reactant complex of the gas-phase abstraction MoHCp(CO)3 + OH → MoCp(CO)3 + H2O, doublet / r2SCAN-D4//ωB97X-D3(BJ) (remark: not checked against measurements) / enthalpy at 298 K relative to the separated reactants: -63.1 kJ/mol
gas-phase adduct of RhCl(CO)$_{2}$ with CH$_{3}$CH$_{2}$I preceding oxidative addition to form Rh(C$_{2}$H$_{5}$)ClI(CO)$_{2}$, singlet / r2SCAN-D4//ωB97X-D3(BJ) (remark: not checked against measurements) / enthalpy at 298 K relative to the separated reactants: -100.0 kJ/mol
post-reaction complex of the ligand exchange Ga(CH$_{3}$)$_{3}$ + TiCl$_{4}$ → Ga(CH$_{3}$)$_{2}$Cl + Ti(CH$_{3}$)Cl$_{3}$ in the gas phase, singlet / r2SCAN-D4//ωB97X-D3(BJ) (remark: not checked against measurements) / enthalpy at 298 K relative to the separated reactants: -41.3 kJ/mol
reactant complex (RC) for Si(CH$_{3}$)$_{3}$(OCH$_{3}$) + SiF(OSiH$_{3}$)$_{3}$ → SiF(CH$_{3}$)$_{3}$ + Si(OCH$_{3}$)(OSiH$_{3}$)$_{3}$ in the gas phase, singlet; second reactant: a molecular model of a fluoride; surface modeled: silica / PW6B95-D3(BJ)//ωB97X-D3(BJ) (remark: not checked against measurements) / enthalpy at 298 K relative to the separated reactants: -34.4 kJ/mol
product complex for the gas-phase silylation reaction CuCl + Si$_{2}$Cl$_{6}$ → Cu(SiCl$_{3}$) + SiCl$_{4}$, singlet / PW6B95-D3(BJ)//ωB97X-D3(BJ) (remark: not checked against measurements) / enthalpy at 298 K relative to the separated reactants: -94.6 kJ/mol
reactant complex of the gas-phase reaction HfCpCl3 + SiH3OH → Hf(OSiH3)CpCl2 + HCl, singlet; second reactant: a molecular model of a lone silanol, in its smallest model; surface modeled: silica / ωB97M-V//ωB97X-D3(BJ) (remark: not checked against measurements) / enthalpy at 298 K relative to the separated reactants: -48.1 kJ/mol
the reactant complex of the gas-phase protolysis RhCl(PF3)2 + HI → RhI(PF3)2 + HCl, singlet / ωB97M-V//ωB97X-D3(BJ) (remark: not checked against measurements) / enthalpy at 298 K relative to the separated reactants: -79.6 kJ/mol
pre-reaction complex of the gas-phase protolysis TiBr₄ + (CH₃)₂NNH₂ → Ti(CH₃N(CH₃)NH)Br₃ + HBr, spin singlet / ωB97M-V//ωB97X-D3(BJ) (remark: not checked against measurements) / enthalpy at 298 K relative to the separated reactants: -64.4 kJ/mol
gas-phase adduct of Ru(C$_{6}$H$_{6}$) with H$_{2}$O preceding oxidative addition to form RuH(C$_{6}$H$_{6}$)(OH), triplet / PBE0-D3(BJ)//ωB97X-D3(BJ) (ωB97X-V for some structures) (remark: not checked against measurements) / enthalpy at 298 K relative to the separated reactants: -47.0 kJ/mol
intermediate of the gas-phase ligand exchange RuCp2 + AlCl3 → RuCpCl + AlCpCl2, singlet, with both the old and the new bonds / ωB97M-V//ωB97X-D3(BJ) (remark: not checked against measurements) / enthalpy at 298 K relative to the separated reactants: 70.7 kJ/mol
gas-phase complex formed by MoOCl$_{4}$ and B(OH)(OSiH$_{3}$)$_{2}$ before they react to give MoO(OB(OSiH$_{3}$)$_{2}$)Cl$_{3}$ with loss of HCl, singlet; second reactant: a molecular model of boron's hydroxyl; surface modeled: silica / r2SCAN-D4//ωB97X-D3(BJ) (remark: not checked against measurements) / enthalpy at 298 K relative to the separated reactants: -43.1 kJ/mol
post-reaction complex of the ligand exchange MoF$_{5}$ + AlH$_{3}$ → MoHF$_{4}$ + AlH$_{2}$F in the gas phase, doublet / ωB97M-V//ωB97X-D3(BJ) (remark: not checked against measurements) / enthalpy at 298 K relative to the separated reactants: -267.2 kJ/mol
reactant complex of the gas-phase protolysis CuCl + (CH3)3CNH2 → Cu((CH3)3CNH) + HCl, singlet / ωB97M-V//ωB97X-D3(BJ) (remark: not checked against measurements) / enthalpy at 298 K relative to the separated reactants: -176.4 kJ/mol
pre-reactive complex for the silylation reaction Ni(CH$_{2}$CHCH$_{2}$)$_{2}$ + Si$_{2}$H$_{6}$ → Ni(CH$_{2}$CHCH$_{2}$)(SiH$_{3}$) + SiH$_{3}$CH$_{2}$CHCH$_{2}$ in the gas phase, singlet / r2SCAN-D4//ωB97X-D3(BJ) (remark: not checked against measurements) / enthalpy at 298 K relative to the separated reactants: -27.5 kJ/mol
intermediate in the gas-phase ligand metathesis MoCl$_{4}$ + AlI$_{3}$ → MoCl$_{3}$I + AlClI$_{2}$, triplet, with both the old and the new bonds / PBE0-D3(BJ)//ωB97X-D3(BJ) (remark: not checked against measurements) / enthalpy at 298 K relative to the separated reactants: -87.2 kJ/mol
post-reaction complex of the ligand exchange HfCl$_{4}$ + AlI$_{3}$ → HfCl$_{3}$I + AlClI$_{2}$ in the gas phase, singlet / ωB97M-V//ωB97X-D3(BJ) (remark: not checked against measurements) / enthalpy at 298 K relative to the separated reactants: -83.7 kJ/mol
reactant complex of the gas-phase oxidative addition Rh(acac)(CO) + HCl → RhH(acac)Cl(CO), singlet; acac: acetylacetonate / ωB97M-V//ωB97X-D3(BJ) (remark: not checked against measurements) / enthalpy at 298 K relative to the separated reactants: -77.2 kJ/mol
gas-phase SnCl$_{4}$···AlI$_{3}$ adduct formed prior to ligand exchange to SnCl$_{3}$I and AlClI$_{2}$, singlet / ωB97M-V//ωB97X-D3(BJ) (remark: not checked against measurements) / enthalpy at 298 K relative to the separated reactants: -27.1 kJ/mol
product complex of the gas-phase reaction Hf(N(CH3)2)3Cp + SiH(NH2)3 → HfH(N(CH3)2)2Cp + Si(NH2)3(N(CH3)2), singlet; second reactant: a molecular model of a hydride on nitride; surface modeled: silicon nitride / r2SCAN-D4//ωB97X-D3(BJ) (remark: not checked against measurements) / enthalpy at 298 K relative to the separated reactants: -16.7 kJ/mol
reactant complex of the gas-phase reaction Si(CH3)3(N(CH3)2) + cyclo[OSiH2OSiH2] → Si(CH3)3(OSiH2OSiH2N(CH3)2), singlet; second reactant: a molecular model of a siloxane ring of two Si; surface modeled: silica / PW6B95-D3(BJ)//ωB97X-D3(BJ) (remark: not checked against measurements) / enthalpy at 298 K relative to the separated reactants: -55.9 kJ/mol
post-reaction complex of the ligand exchange IrF$_{6}$ + SiH$_{2}$Cl$_{2}$ → IrHF$_{5}$ + SiHCl$_{2}$F in the gas phase, quartet / ωB97M-V//ωB97X-D3(BJ) (remark: not checked against measurements; strong spin-orbit coupling is left out) / enthalpy at 298 K relative to the separated reactants: -168.6 kJ/mol
reactant complex (RC) for CH$_{3}$CH$_{2}$OH + Si(OCH$_{3}$)(OSiH$_{3}$)$_{3}$ → CH$_{3}$OH + Si(OSiH$_{3}$)$_{3}$(OCH$_{2}$CH$_{3}$) in the gas phase, singlet; second reactant: a molecular model of a methoxy group; surface modeled: silica / r2SCAN-D4//ωB97X-D3(BJ) (remark: not checked against measurements) / enthalpy at 298 K relative to the separated reactants: -30.6 kJ/mol
entrance-channel complex of the gas-phase ZrCl$_{4}$ + H$_{2}$O$_{2}$ → Zr(OOH)Cl$_{3}$ + HCl protolysis, singlet / r2SCAN-D4//ωB97X-D3(BJ) (remark: not checked against measurements) / enthalpy at 298 K relative to the separated reactants: -59.7 kJ/mol
reactant complex of the gas-phase reaction Ru(chd)(CO)2 + Si(NH2)4 → RuH(NHSi(NH2)3)(chd)(CO)2, singlet; second reactant: a molecular model of an amino group; surface modeled: silicon nitride; chd: 1,3-cyclohexadiene / ωB97M-V//ωB97X-D3(BJ) (remark: not checked against measurements) / enthalpy at 298 K relative to the separated reactants: -107.6 kJ/mol
the reactant complex of the gas-phase oxidative addition Ir(acac)(CO) + SiH2Cl2 → Ir(SiH2Cl)(acac)Cl(CO), singlet; acac: acetylacetonate / PBE0-D3(BJ)//ωB97X-D3(BJ) (remark: not checked against measurements) / enthalpy at 298 K relative to the separated reactants: -107.5 kJ/mol
reactant complex of the gas-phase reaction Hf(N(CH3)2)3Cp + SiH3OH → Hf(N(CH3)2)2(OSiH3)Cp + HN(CH3)2, singlet; second reactant: a molecular model of a lone silanol, in its smallest model; surface modeled: silica / PW6B95-D3(BJ)//ωB97X-D3(BJ) (remark: not checked against measurements) / enthalpy at 298 K relative to the separated reactants: -59.2 kJ/mol
intermediate complex on the reactant side of the transition state for the gas-phase insertion NbF$_{5}$ + SiCl$_{2}$ → Nb(SiCl$_{2}$F)F$_{4}$, singlet / PBE0-D3(BJ)//ωB97X-D3(BJ) (remark: not checked against measurements) / enthalpy at 298 K relative to the separated reactants: -57.0 kJ/mol
intermediate in the gas-phase ligand metathesis WF$_{6}$ + TiCl$_{4}$ → WClF$_{5}$ + TiCl$_{3}$F, singlet, with both the old and the new bonds / PBE0-D3(BJ)//ωB97X-D3(BJ) (remark: not checked against measurements) / enthalpy at 298 K relative to the separated reactants: 56.6 kJ/mol
reactant-complex minimum on the gas-phase potential energy surface for HfCl$_{4}$ + cyclo[NHSiH$_{2}$NHSiH$_{2}$] → Hf(NHSiH$_{2}$NHSiH$_{2}$Cl)Cl$_{3}$, singlet; second reactant: a molecular model of a silazane ring of two Si; surface modeled: silicon nitride / PBE0-D3(BJ)//ωB97X-D3(BJ) (remark: not checked against measurements; a structure keeps a stray imaginary mode) / enthalpy at 298 K relative to the separated reactants: -86.7 kJ/mol
product-complex minimum on the gas-phase potential energy surface for the protolysis Al(CH$_{3}$)$_{2}$Cl + HI → Al(CH$_{3}$)$_{2}$I + HCl, singlet / PBE0-D3(BJ)//ωB97X-D3(BJ) (remark: not checked against measurements) / enthalpy at 298 K relative to the separated reactants: -21.5 kJ/mol